K2HgAcF8 (space group P-1)
functional: r2SCAN meta-GGA
formation energy per atom: -2.94 eV/atom

Ni-Cu-Al compound NiCuAl2 (space group Fm-3m)
functional: r2SCAN meta-GGA
V/N: 12.2 Å^3/atom

Lu2Mo2C3 (space group C2/m)
functional: r2SCAN meta-GGA
average interband ε₂ between 800 and 2500 nm: 27

europium bismuth oxide EuBi2O6 (space group P-31m)
functional: r2SCAN meta-GGA
density of states at the Fermi energy including spin-orbit interaction: 0.37 per eV per atom

CsK3Sb2O5 (space group Cm)
functional: r2SCAN shifted to the HSE06 gap
E_onset (direct absorption, α = 1/μm): 4.12 eV
calculated absorption edge offset above E_g: 0.05 eV
E_onset (direct absorption, α = 10/μm): 4.27 eV
direct optical absorption coefficient α at λ = 589 nm: 0.00 per μm
photovoltaic efficiency limit of a 0.5 μm film from direct optical transitions: 0.0 %

La-Ga-Sn compound La2GaSn (space group Amm2)
functional: r2SCAN meta-GGA
average partial charge on lanthanum by Bader partitioning: 1.29 e
average partial charge on gallium by Bader partitioning: -1.17 e
average partial charge on tin by Bader partitioning: -1.41 e

Zr-Co-Rh compound Zr4Co3Rh (space group R-3m)
functional: r2SCAN meta-GGA
magnetization: 0.33 T
spin polarization at the Fermi level: 51 %

Ca-Ni-Cu compound Ca3Ni4Cu2 (space group C2/m)
functional: r2SCAN meta-GGA
unscreened free-electron (Drude) plasma energy: 3.49 eV
smallest principal Drude plasma energy ħω_p: 2.99 eV
ħω of the lowest plasmon: 7.83 eV
−ε′/ε″ (633 nm): 0.35
solar absorptance α_s (opaque): 42 %
luminous transmittance of a 10 nm thick film: 34 %

rubidium barium uranium selenide RbBaUSe4 (space group I4mm)
functional: r2SCAN+rVV10
V/N: 34.5 Å^3/atom

CsRbF3 (space group Cm)
functional: r2SCAN meta-GGA
electron effective mass along a: 3.9 m0
electron effective mass along b: 11 m0

K6AtCl5 (space group C2/m)
functional: r2SCAN+rVV10
NN K–Cl separation: 3.01 angstrom
NN K–At separation: 3.40 angstrom

C10H10V (space group P21/c)
functional: r2SCAN+rVV10
n-type DOS effective mass: 4.2 m0
N_c at 300 K: 2.1e+20 cm^-3
energy of the next same-spin conduction band above the lowest conduction band: 0.00 eV
m*_DOS,h: 33 m0
valence band effective density of states N_v at 300 K: 4.7e+21 cm^-3
energy separation to the next valence band of the same spin: 0.00 eV

scandium zinc silicide ScZnSi (space group Pnma)
functional: r2SCAN meta-GGA
V/N: 16.5 Å^3/atom

Fe3TiV2(PO4)6 (space group P1)
functional: r2SCAN+U
elastic constant C11: 200 GPa
elastic constant C12: 120 GPa
elastic constant C13: 113 GPa
elastic constant C22: 220 GPa
elastic constant C23: 117 GPa
elastic constant C33: 232 GPa

strontium palladium germanide Sr2Pd3Ge2 (space group C2/m)
functional: r2SCAN meta-GGA
CIE L*: 74
redness (a*): 1
yellowness (b*): 5
CIELAB chroma: 5

VCu5Au6 (space group Immm)
functional: r2SCAN meta-GGA
density of states at the Fermi level: 0.34 per eV per atom

Y-Pd-In compound YPd14In (space group P4/mmm)
functional: r2SCAN meta-GGA
principal component of the electric field gradient at the yttrium site: -1.11 ×10²¹ V/m²
asymmetry parameter of the electric field gradient at Y: 0.00
principal component of the electric field gradient at the indium site: -0.49 ×10²¹ V/m²
asymmetry parameter of the electric field gradient at In: 0.00
magnitude of C_Q(In): 9.23 MHz
highest-frequency In NQR line: 1.54 MHz

francium nickel oxide FrNiO2 (space group C2/m)
functional: r2SCAN+U
average partial charge on francium by Bader partitioning: 0.88 e
average partial charge on nickel by Bader partitioning: 1.26 e
average partial charge on oxygen by Bader partitioning: -1.07 e

Hf2Ta2Pd (space group I4/mmm)
functional: r2SCAN meta-GGA
formation energy per atom: -0.29 eV/atom

CaSeO4 (space group Cmcm)
functional: r2SCAN meta-GGA
elastic constant C11: 122 GPa
elastic constant C12: 29.9 GPa
elastic constant C13: 15.6 GPa
elastic constant C22: 119 GPa
elastic constant C23: 36.8 GPa
elastic constant C33: 152 GPa

La3Si2O8Cl (space group C2/c)
functional: r2SCAN meta-GGA
n-type DOS effective mass: 40 m0
N_c at 300 K: 6.4e+21 cm^-3
energy of the next conduction band above the lowest one: 0.00 eV
effective hole mass: 4.7 m0
m*_DOS,h: 7.5 m0
valence band effective density of states N_v at 300 K: 5.2e+20 cm^-3

Pd8Cu2Se (space group Immm)
functional: r2SCAN meta-GGA
V/N: 15.0 Å^3/atom

Pb2GdTaO6 (space group C2/m)
functional: r2SCAN meta-GGA
magnetization: 0.56 T

cesium sodium uranium oxide CsNaU2O7 (space group P4/mmm)
functional: r2SCAN shifted to the HSE06 gap + spin-orbit coupling
RI (long-wavelength limit): 1.97
optical dielectric constant: 3.88
real part of the complex refractive index at 589 nm: 2.03
double refraction at long wavelengths: 0.000
birefringence value (Δn) at λ = 589 nm: 0.017
Abbe no.: 21